compound  system  functional  remark  core-level Ru 3d5/2 binding-energy shift (relative to the substrate's own line) [eV]
RuAl(110) (clean surface)  surface Ru atom (bonded to 6 Al and 4 Ru, and to 2 Cl of the adsorbate; 0.2 Å above the adsorbate-free surface's top heavy atom) beside reacted SiCl4 (split into Cl2Si (on Ru) and 2 × Cl (on Al and Ru)), coverage = 1.00/nm2  RPBE ΔSCF on r2SCAN+rVV10 geometries  its lab check passed, but had no case like this; other products may be lower  0.18